DFT results

compound	case	method	remark	result
H/Si(111)	reaction BCl3(g) + H* → BCl2* + HCl(g) (exchange with a surface group; the two bonds swap partners) at a surface Si atom, periodic cell with a 1.15 nm² cross section	r²SCAN+rVV10	-	transition-state shift in the cell's outward dipole with respect to the surface before the reaction step -0.31 e Å; Hirshfeld charge at the TS geometry of the Si atom taking part in the reaction 0.05 e; Hirshfeld charge at the TS geometry of the H atom taking part in the reaction 0.01 e; Hirshfeld charge at the TS geometry of the B atom taking part in the reaction 0.07 e; Hirshfeld charge at the TS geometry of the Cl atom taking part in the reaction -0.08 e; net change over the step in the simulation cell's out-of-plane dipole (positive outwards, initial surface to final surface, any gas-phase product removed) -0.07 e Å
amorphous SiO2 with 4.1 Si-CH3 per nm²	etch step (*O)3Si(CH3) + HCl(g) → (*O)2SiCl(CH3) + *OH (HCl breaking the Si-O back bond), at the Si that starts bonded to O at 1.61, O at 1.64, O at 1.66 and C at 1.84 Å, whose 1.66 Å bond breaks, 1.45 nm² cell	r²SCAN+rVV10	may include the release of crowding strain; one patch of a glass that a learned potential made; one site of one small amorphous model	change in outward dipole moment per cell from the initial surface to the adsorbed products -0.12 e Å
a-Si3N4 surface at coverages of 4.3 nm⁻² for NH2 and 4.3 nm⁻² for NH	etch step (*N)2(*NH)Si(NH2) + HCl(g) → (*N)2(*NH)SiCl + NH3(g) (HCl replacing NH2), scission of the 1.71 Å bond at the Si with starting Si-N bonds of 1.71, 1.71, 1.81 and 1.85 Å, in-plane cell area 1.16 nm²	r²SCAN+rVV10	one patch of a glass that a learned potential made; one site of one small amorphous model; the saddle covers only a later part of the step; the surface is metastable, as it has a lower form	difference in outward supercell dipole between the transition state and the starting surface (TS minus surface) -0.23 e Å; charge q on the reacting Si at the TS geometry by Hirshfeld partitioning 0.51 e; charge q on the reacting N at the TS geometry by Hirshfeld partitioning -0.20 e; charge q on the reacting Cl at the TS geometry by Hirshfeld partitioning -0.18 e; charge q on the reacting H at the TS geometry by Hirshfeld partitioning 0.07 e